First-principles data

Formula; Space group; Functional; Result
La2CoCuN; P4/mmm; DFT (r2SCAN); electronic density of states at the Fermi level N(E_F) 0.60 per eV per atom
Mg3HfZn4 intermetallic; I4/mmm; DFT (r2SCAN); mean imaginary part of the interband dielectric function from 800 to 2500 nm 42
Cs5AuBi2 intermetallic; R-3m; r2SCAN+rVV10; "calculated min. direct gap 1.44 eV; calculated band gap including spin-orbit coupling 0.74 eV"
silver indium tin telluride (Ag2InSnTe4); I-42m; r2SCAN+rVV10; "real dielectric function ε_1(633 nm) 8.0; imaginary part of the dielectric function at 633 nm 3.5"
Ta4NbRh5; P4/mmm; DFT (r2SCAN); E_f -0.49 eV atom⁻¹
TaOBrCl2; C2/m; r2SCAN+rVV10; "Ta–O nearest-neighbor distance 1.91 angstrom; Ta–Cl nearest-neighbor distance 2.28 angstrom; Ta–Br nearest-neighbor distance 2.42 angstrom"
RaSiO2(OH)2; P21/c; DFT (r2SCAN); "energy above the convex hull 8 meV per atom; cohesive energy of the solid 5.14 eV atom⁻¹; ρ 5.11 g cm⁻³; heat of formation with spin-orbit effects included -2.366 eV atom⁻¹"
nickel cobalt oxide (NiCo2O6); Cmce; r2SCAN+U+rVV10; "Co–O nearest-neighbor distance 1.86 angstrom; Ni–O nearest-neighbor distance 1.86 angstrom"